Computed values

SnZnSSe in No. 160, two-dimensional crystal, 1 layer thick by HSE06@PBE -> calculated smallest direct gap 2.802 eV